Calculated properties

With optB88-vdW//r2SCAN+rVV10, we obtain for MoF6 adsorbed on W(110) surface covered by half a monolayer of oxygen on triply coordinated sites in a (2×1) pattern (1.13 nm² cell) (remark: not checked against measurements; includes a rearrangement of the surface) a molecular ΔE_ads (negative for binding) of -1.34 eV.